Ga₃NAs₂ in P3m1, at 1.5 GPa; PBEsol; change in volume -1.716 %
Li2InGaO4 in I-4, at 6 GPa; HSE06; change in volume -6.058 %
Ba₄Hf₃O₁₀ in I4/mmm, at 8 GPa; r²SCAN; change in volume -4.830 %
MgCd5S2Te4 in P3m1, at 1.5 GPa; HSE06; change in volume -3.174 %